DFT results

| crystal | system | functional | remark | result |
|---|---|---|---|---|
| Al<sub>2</sub>O<sub>3</sub>/InP(001) stack (In-terminated substrate) | O atom (bonded to 1 P at 1.70 Å and 2 Al at 1.93 to 1.94 Å; bonded to the added P; 0.9 Å into the amorphous Al2O3 from the interface) at P on In's site (charge 0; 0.4 Å into the InP from the interface) in a stack | r2SCAN ΔSCF on HSE06 geometries | atoms' shifts narrowly missed their lab check; one small model of the interface; this charge may be bound only by the small cell | core-level O 1s binding-energy shift (relative to the same atom without the defect) 1.30 eV |
| gaseous hexacarbonylchromium (Cr(CO)6) | O atom (bonded to C; one of 6 alike), molecule in vacuo | all-electron r2SCAN ΔSCF on r2SCAN+rVV10 geometries | - | core-level O 1s binding-energy shift (relative to O bonded to 2 H in gaseous H2O) -0.02 eV |
| monoclinic HfO2(001) on amorphous SiO2 | O atom (bonded to 1 H at 0.96 Å and 3 Hf at 2.18 to 2.25 Å; bonded to the added H; 5.9 Å into the monoclinic HfO2 from the interface) at interstitial H (charge +1; 5.6 Å into the monoclinic HfO2 from the interface) in a stack | PBEsol ΔSCF on HSE06 geometries | atoms' shifts narrowly missed their lab check; one small model of the interface | core-level O 1s binding-energy shift (relative to the same atom without the defect) 2.35 eV; initial-state part of the O 1s shift (relative to the same atom without the defect) 1.62 eV; final-state (screening) part of the O 1s shift (relative to the same atom without the defect) 0.73 eV |
| amorphous Al2O3 on amorphous In3GaZn2O8 | O atom (bonded to 1 H at 0.98 Å, 1 Ga at 1.97 Å, 1 Zn at 2.02 Å and 1 In at 2.42 Å; bonded to the added H; 1.6 Å into the amorphous In3GaZn2O8 from the interface) at an In vacancy with added H (charge +1; spin moment 1 μB; 1.6 Å into the amorphous In3GaZn2O8 from the interface) in a stack | PBEsol ΔSCF on HSE06 geometries | atoms' shifts narrowly missed their lab check; one small model of the interface; the mean of any spin-split line; the passivant doesn't stay bonded at the defect | core-level O 1s binding-energy shift (relative to the same atom without the defect) 2.08 eV |
| a-InZnO (In:Zn = 1:1) | O atom (neighbours Zn at 1.97 Å (which has 4 O), In at 2.07 Å (6 O), Zn at 2.08 Å (4 O), In at 2.31 Å (6 O)), defect-free, melt-quenched sample 5 | r2SCAN ΔSCF | not checked against measurements; a learned potential made the glass | core-level O 1s binding-energy shift (relative to its element's mean in the defect-free film) -0.03 eV |
| Ru(0001), with a full layer of H in fcc hollows | O atom (bonded to S) of intact adsorbed SO2, coverage 0.99 per nm² | PBEsol ΔSCF on r2SCAN+rVV10 geometries | not checked against measurements; a bond of the surface opens | core-level O 1s binding-energy shift (relative to O bonded to S in gaseous SO2, after adding the adsorbate-free surface's work function) -4.70 eV |
| a-InGaO (In:Ga = 3:1) | O atom (of a hydroxyl; neighbours Ga at 1.85 Å (which has 4 O), In at 2.27 Å (6 O), In at 2.40 Å (6 O); H at 0.977 Å; 0.98 Å from the defect) at interstitial H (charge -1; as a hydroxyl; nearest metals Ga at 2.3 Å, In at 2.6 Å, In at 2.8 Å, Ga at 3.0 Å and In at 3.3 Å) | HSE06 ΔSCF on r2SCAN geometries | a learned potential made the glass; the structure isn't a minimum in HSE06; it may ionize in a larger cell; metals trap two of the electrons, and in HSE06 such forms are almost never as stable as charge +1; includes a lasting rearrangement of the glass; without the cell's charged background, about 0.2 eV higher per unit of positive charge | core-level O 1s binding-energy shift (relative to its element's mean in the defect-free film) 1.90 eV |
| a-In–Ga–Zn–O with cation ratio In:Ga:Zn = 2:1:2 | O atom (neighbours Zn at 1.92 Å (which has 4 O), Zn at 2.00 Å (4 O), In at 2.09 Å (5 O), Zn at 2.50 Å (4 O); 3.13 Å from the defect) at interstitial H (charge -1; as H on metal; nearest metals Zn at 1.6 Å, Ga at 2.9 Å, In at 3.0 Å, Zn at 3.0 Å and In at 3.5 Å) | LAK ΔSCF on r2SCAN geometries | not checked against measurements; a learned potential made the glass; usually not the lowest form at this charge; without the cell's charged background, about 0.2 eV higher per unit of positive charge | core-level O 1s binding-energy shift (relative to its element's mean in the defect-free film) -0.28 eV |
| a-GaZnO (Ga:Zn = 1:5) | O atom (of a hydroxyl; neighbours Ga at 1.85 Å (which has 4 O), Zn at 1.93 Å (4 O); H at 1.012 Å; 1.01 Å from the defect) at interstitial H (charge -1; as a hydroxyl; nearest metals Ga at 2.2 Å, Ga at 2.5 Å, Zn at 2.6 Å, Zn at 2.6 Å and Zn at 2.9 Å) | HSE06 ΔSCF on r2SCAN geometries | a learned potential made the glass; it may ionize in a larger cell; metals trap two of the electrons, and in HSE06 such forms are almost never as stable as charge +1; without the cell's charged background, about 0.2 eV higher per unit of positive charge | core-level O 1s binding-energy shift (relative to its element's mean in the defect-free film) 1.13 eV |
| amorphous Al<sub>2</sub>O<sub>3</sub> surface with OH at an areal density of 7.2 nm⁻² | O atom (bonded to C and Ti; one of 2 alike) of intact adsorbed Ti(OiPr)4, θ = 0.45 nm⁻² | HSE06 ΔSCF on r2SCAN+rVV10 geometries | not checked against measurements; one small patch, and a learned potential made the glass; the surface is metastable, as it has a lower form; a bond of the surface opens | core-level O 1s binding-energy shift (relative to O bonded to C and Ti in gaseous Ti(OiPr)4) 0.40 eV |
| amorphous Ga<sub>2</sub>O<sub>3</sub> | O atom (neighbours Ga at 1.85 Å (which has 4 O), Ga at 1.94 Å (5 O), Ga at 2.05 Å (5 O); 2.5 Å from the defect) at an O vacancy (charge +2; the missing O was bonded to 3 Ga; nearest metals Ga at 2.2 Å, Ga at 2.5 Å, Ga at 2.5 Å, Ga at 3.0 Å and Ga at 3.6 Å) | r2SCAN ΔSCF | not checked against measurements; a learned potential made the glass; without the cell's charged background, about 0.2 eV higher per unit of positive charge | core-level O 1s binding-energy shift (relative to its element's mean in the defect-free film) -0.65 eV |
| a-GaZnO (Ga:Zn = 1:2) | O atom (neighbours Ga at 1.86 Å (which has 4 O), Zn at 2.02 Å (3 O), Zn at 2.03 Å (5 O), Zn at 2.15 Å (4 O); 2.67 Å from the defect) at an O vacancy (charge 0; the missing O was bonded to 1 Ga and 3 Zn; nearest metals Zn at 1.5 Å, Ga at 1.7 Å, Zn at 2.2 Å, Zn at 2.2 Å and Zn at 3.3 Å) | HSE06 ΔSCF on r2SCAN geometries | not checked against measurements; a learned potential made the glass | core-level O 1s binding-energy shift (relative to its element's mean in the defect-free film) -0.35 eV |
| amorphous In-Zn oxide (In:Zn = 5:1) | O atom (neighbours In at 2.04 Å (which has 5 O), In at 2.12 Å (5 O), In at 2.27 Å (6 O), Zn at 2.35 Å (5 O); 2.58 Å from the defect) at an O vacancy (charge +2; the missing O was bonded to 3 In and 1 Zn; nearest metals Zn at 2.1 Å, In at 2.4 Å, In at 2.5 Å, In at 2.6 Å and In at 3.1 Å) | HSE06 ΔSCF on r2SCAN geometries | not checked against measurements; a learned potential made the glass; without the cell's charged background, about 0.2 eV higher per unit of positive charge | core-level O 1s binding-energy shift (relative to its element's mean in the defect-free film) 0.09 eV |
| amorphous In<sub>2</sub>O<sub>3</sub> | O atom (neighbours In at 2.04 Å (which has 5 O), In at 2.06 Å (6 O), In at 2.07 Å (5 O); 2.57 Å from the defect) at an O vacancy holding one H (charge +1; as H on metal; the missing O was bonded to 4 In; nearest metals In at 2.1 Å, In at 2.1 Å, In at 2.4 Å, In at 2.5 Å and In at 3.5 Å) | LAK ΔSCF on r2SCAN geometries | not checked against measurements; a learned potential made the glass; without the cell's charged background, about 0.2 eV higher per unit of positive charge | core-level O 1s binding-energy shift (relative to its element's mean in the defect-free film) 0.03 eV |
| Mo(110)/amorphous Al<sub>2</sub>O<sub>3</sub>/Mo(110) with an excess of 6.2 O atoms nm⁻² | O atom (bonded to 2 Al at 1.70 to 1.72 Å with an angle of 142°; 3.1 Å from the defect's centre; 2.7 Å into the amorphous Al2O3 from the electrode's outer plane) at Si on Mo's site (0.3 Å into the electrode from the electrode's outer plane) in a stack | r2SCAN ΔSCF | atoms' shifts narrowly missed their lab check; one small model of the interface; the stack has a lower, rebuilt form | core-level O 1s binding-energy shift (relative to the same atom without the defect) -0.69 eV |
| a-In–Ga–Zn–O with cation ratio In:Ga:Zn = 1:3:6 | O atom (neighbours Ga at 1.81 Å (which has 4 O), Zn at 1.96 Å (5 O), In at 2.11 Å (6 O)), defect-free, melt-quenched sample 6 | r2SCAN ΔSCF | not checked against measurements; a learned potential made the glass | core-level O 1s binding-energy shift (relative to its element's mean in the defect-free film) -0.35 eV |